DFT results

- PdMoTa6 (I4/mmm, No. 139): DFT-r2SCAN (remark: metallic, and in good metals electrons carry most of the heat) bulk/shear modulus ratio 2.59, speed of longitudinal sound waves 4.63 km/s, shear-wave speed c_s 2.34 km/s, Debye-averaged speed of sound 2.62 km/s, Debye temperature 302 K, minimum lattice thermal conductivity 0.78 W/(m K)
- CuNi9Si2 (P4/mmm, No. 123): DFT-r2SCAN (remark: metallic, and in good metals electrons carry most of the heat) bulk/shear modulus ratio 2.26, speed of longitudinal sound waves 6.49 km/s, shear-wave speed c_s 3.43 km/s, Debye-averaged speed of sound 3.83 km/s, Debye temperature 520 K, minimum lattice thermal conductivity 1.5 W/(m K)
- AlIn2 (C2/c, No. 15): DFT-r2SCAN (remark: metallic, and in good metals electrons carry most of the heat) bulk/shear modulus ratio 5.69, speed of longitudinal sound waves 3.19 km/s, shear-wave speed c_s 1.20 km/s, Debye-averaged speed of sound 1.37 km/s, Debye temperature 142 K, minimum lattice thermal conductivity 0.38 W/(m K)
- YLa2Si2 (P4/mbm, No. 127): DFT-r2SCAN (remark: metallic, and in good metals electrons carry most of the heat) bulk/shear modulus ratio 1.49, speed of longitudinal sound waves 4.96 km/s, shear-wave speed c_s 2.96 km/s, Debye-averaged speed of sound 3.27 km/s, Debye temperature 325 K, minimum lattice thermal conductivity 0.67 W/(m K)
- La2Sr2O5 (Cmce, No. 64): DFT-r2SCAN bulk/shear modulus ratio 2.32, speed of longitudinal sound waves 5.29 km/s, shear-wave speed c_s 2.76 km/s, Debye-averaged speed of sound 3.09 km/s, Debye temperature 366 K, minimum lattice thermal conductivity 0.95 W/(m K)
- SnGa2BaS6 (C2/c, No. 15): r2SCAN+rVV10 bulk/shear modulus ratio 2.44, speed of longitudinal sound waves 4.45 km/s, shear-wave speed c_s 2.29 km/s, Debye-averaged speed of sound 2.56 km/s, Debye temperature 266 K, minimum lattice thermal conductivity 0.61 W/(m K)
- CaSnS3 (R-3): DFT-r2SCAN bulk/shear modulus ratio 2.46, speed of longitudinal sound waves 5.25 km/s, shear-wave speed c_s 2.70 km/s, Debye-averaged speed of sound 3.02 km/s, Debye temperature 312 K, minimum lattice thermal conductivity 0.71 W/(m K)
- LiCeO2 (P21/c): r2SCAN+U bulk/shear modulus ratio 2.01, speed of longitudinal sound waves 5.59 km/s, shear-wave speed c_s 3.06 km/s, Debye-averaged speed of sound 3.41 km/s, Debye temperature 435 K, minimum lattice thermal conductivity 1.2 W/(m K)